Computed values

| crystal | space group | functional | result |
|---|---|---|---|
| K2CrTe3O12 | C2/m | r2SCAN shifted to the HSE06 gap | refractive index at long wavelengths 1.91; electronic permittivity 3.67; refractive index at 589 nm 2.00; birefringence at long wavelengths 0.158; birefringence at 589 nm 0.248; onset of direct absorption at 1 per μm 2.53 eV |
| WFe5Al4 | P4/mmm | r2SCAN | volume 12.7 Å³/atom |